Task: estimate the DFT (PBEsol) result for In2AlSb3 (#44).
Answer: mass per unit volume 5.274 g/cc, nearest-neighbor distance averaged over all atoms 2.716 angstrom, a 4.526 angstrom, cell length b 13.55 angstrom, c-axis lattice parameter 6.386 angstrom and average of the 4 shortest interatomic distances from the Sb site 2.769 angstrom